DFT results

formula; case; functional; remark; result
amorphous SiO2 surface with a coverage of 4.1 OH/nm²; etch step (*O)3Si(OH) + H2O(g) → (*O)2Si(OH)2 + *OH (H2O breaking the Si-O back bond, with a neighbouring group of the surface as the proton's relay), at the Si that starts bonded to O at 1.59, O at 1.62, O at 1.64 and O at 1.65 Å, whose 1.65 Å bond breaks, 1.45 nm² cell; transition-state theory on HSE06-D3(BJ)//r2SCAN+rVV10; "r2SCAN+rVV10 missed its lab check on barriers; a higher saddle may lie on the way; one patch of a glass that a learned potential made; one site of one small amorphous model; the surface is metastable, as it has a lower form"; "log10 of the reaction rate per free site in s⁻¹ from the gas phase at 1 Torr and 25 °C -13.8; log10 of the reaction rate per free site in s⁻¹ from the gas phase at 1 Torr and 250 °C -7.4; log10 of the reaction rate per free site in s⁻¹ from the gas phase at 1 Torr and 600 °C -3.8; log₁₀ of the surface reaction rate constant k (s⁻¹) from the adsorbed state at 25 °C -13.3; log₁₀ of the surface reaction rate constant k (s⁻¹) from the adsorbed state at 250 °C -2.6; log₁₀ of the surface reaction rate constant k (s⁻¹) from the adsorbed state at 600 °C 3.0"
fluorinated α-Al2O3(0001), with 15.3 bridging F per nm²; etch step *AlF3 + HCl(g) → *AlF3-Cl + H (on 1 O) (HCl splitting its H-Cl bond), 1.37 nm² cell; transition-state theory on rev-vdW-DF2//r2SCAN+rVV10; "not checked against measurements; a lower path may exist; a surface atom is also pulled from its site"; "log10 of the reaction rate per free site (s⁻¹) from the gas at 1 Torr and 25 °C -70.8; log10 of the reaction rate per free site (s⁻¹) from the gas at 1 Torr and 250 °C -39.2; log10 of the reaction rate per free site (s⁻¹) from the gas at 1 Torr and 600 °C -22.3; log10 k (k in s⁻¹) at 25 °C, starting from the adsorbed state -63.9"
(110) face of silicon capped with chlorine atoms; "reaction GeH4(g) + Cl* → GeH3* + HCl(g) (exchange with a surface group; the two bonds swap partners) at a surface Si atom, 1.25 nm² cell"; transition-state theory on rev-vdW-DF2//r2SCAN+rVV10; "not checked against measurements; includes the strain of a crowded layer"; "log10 of the reaction rate per free site in s⁻¹ from the gas at 1 Torr and 400 °C -21.3; log10 of the reaction rate per free site in s⁻¹ from the gas at 1 Torr and 600 °C -15.8; log10 of the reaction rate per free site in s⁻¹ from the gas at 1 Torr and 800 °C -12.3; log10 of the reaction rate per free site in s⁻¹ from the gas at 1 Torr and 1000 °C -9.8"
Si0.5Ge0.5(100)-(2×1), with one H on each dimer atom; etch step Cl2(g) → Cl (on a further Ge) + Cl (on a further Si), with the surface's Si-Ge parted (the first reaction of Cl2 near the Si-Ge dimer bond of (*Ge)2(*GeH)SiH), at a site where one Ge atom starts bonded to H at 1.54, Si at 2.40, Si at 2.41, Si at 2.44 Å, 1.22 nm² cell; transition-state theory on rev-vdW-DF2//r2SCAN+rVV10; "r2SCAN+rVV10 missed its lab check on barriers; another bond may react more easily; one random arrangement of the alloy"; "log10 of the reaction rate per free site (s⁻¹) from the gas at 1 Torr and 25 °C 2.9; log10 of the reaction rate per free site (s⁻¹) from the gas at 1 Torr and 250 °C 2.7; log10 of the reaction rate per free site (s⁻¹) from the gas at 1 Torr and 600 °C 2.7; log10 k (k in s⁻¹) at 25 °C, starting from the adsorbed state 8.9; log10 k (k in s⁻¹) at 250 °C, starting from the adsorbed state 10.2; log10 k (k in s⁻¹) at 600 °C, starting from the adsorbed state 10.9"
hydrogen-passivated Ge(100)-2×1 surface with one hydrogen atom on each dimer atom; etch step (*Ge)2(*GeH)GeF + HCl(g) → (*Ge)(*GeH)GeClF + *GeH (HCl breaking the Ge-Ge back bond), 1.28 nm² cell; transition-state theory on r2SCAN+rVV10; this method missed its lab check on barriers; "log10 of the reaction rate per free site in s⁻¹ from the gas phase at 1 Torr and 25 °C -14.9; log10 of the reaction rate per free site in s⁻¹ from the gas phase at 1 Torr and 250 °C -7.2; log10 of the reaction rate per free site in s⁻¹ from the gas phase at 1 Torr and 600 °C -3.0; log₁₀ of the surface reaction rate constant k (s⁻¹) from the adsorbed state at 25 °C -11.8; log₁₀ of the surface reaction rate constant k (s⁻¹) from the adsorbed state at 250 °C -1.3; log₁₀ of the surface reaction rate constant k (s⁻¹) from the adsorbed state at 600 °C 4.2"
β-Si3N4(0001) with 6.0 NH2 and 6.0 NH per nm²; etch step (*N)2(*NH)Si(NH2) + H2O(g) → (*N)(*NH)Si(NH2)(OH) + *NH (H2O breaking the Si-N back bond (to *N)), 1.50 nm² cell; transition-state theory on rev-vdW-DF2//r2SCAN+rVV10; "r2SCAN+rVV10 missed its lab check on barriers; the saddle may be that of another motion"; "log10 of the reaction rate per free site (s⁻¹) from the gas at 1 Torr and 25 °C -28.9; log10 of the reaction rate per free site (s⁻¹) from the gas at 1 Torr and 250 °C -16.1; log10 of the reaction rate per free site (s⁻¹) from the gas at 1 Torr and 600 °C -9.1; log10 k (k in s⁻¹) at 25 °C, starting from the adsorbed state -24.9; log10 k (k in s⁻¹) at 250 °C, starting from the adsorbed state -9.4; log10 k (k in s⁻¹) at 600 °C, starting from the adsorbed state -1.2"
otherwise H-passivated 4H-SiC (000-1) surface; reaction H(g) + CH3* → CH4(g) (abstraction by a radical) at a surface C atom, a neighbouring C bears H, 0.98 nm² cell; transition-state theory on HSE06-D3(BJ)//r2SCAN+rVV10 with a ωB97M-V cluster correction; r2SCAN+rVV10 missed its lab check on barriers; "log10 of the reaction rate per free site (s⁻¹) from the gas phase at 1 Torr and 1100 °C 0.5; log10 of the reaction rate per free site (s⁻¹) from the gas phase at 1 Torr and 1350 °C 1.3; log10 of the reaction rate per free site (s⁻¹) from the gas phase at 1 Torr and 1600 °C 1.9"